Simulation summary

According to MACE-MPA-0 (machine-learned potential), Sc5PtNi4 [P4/mmm] has an elastic constant C44 of 42.42 GPa, a Poisson's ratio (Hill average) of 0.325, a longitudinal speed of sound in a polycrystal of 5.092 km/s, a transverse speed of sound in a polycrystal of 2.590 km/s and an elastic Debye temperature of 340.3 K.
According to PET-OMat-S (machine-learned potential), tetragonal CuAgCaSi₂ [I4̄m2] has an elastic constant C44 of 52.32 GPa, a Poisson's ratio (Hill average) of 0.277, a longitudinal speed of sound in a polycrystal of 5.317 km/s, a transverse speed of sound in a polycrystal of 2.953 km/s and an elastic Debye temperature of 374.5 K.
According to PET-OMat-S (machine-learned potential), hexagonal Ga₃RhSc₂ [P6₃/mmc] has an elastic constant C44 of 75.53 GPa, a Poisson's ratio (Hill average) of 0.259, a longitudinal speed of sound in a polycrystal of 5.332 km/s, a transverse speed of sound in a polycrystal of 3.042 km/s and an elastic Debye temperature of 391.5 K.
At the EAM (force field) level, tetragonal Al₅Ag₃ [P4/mmm] shows an elastic constant C44 of 35.72 GPa, a Poisson's ratio (Hill average) of 0.356, a longitudinal speed of sound in a polycrystal of 4.706 km/s, a transverse speed of sound in a polycrystal of 2.228 km/s and an elastic Debye temperature of 291.8 K.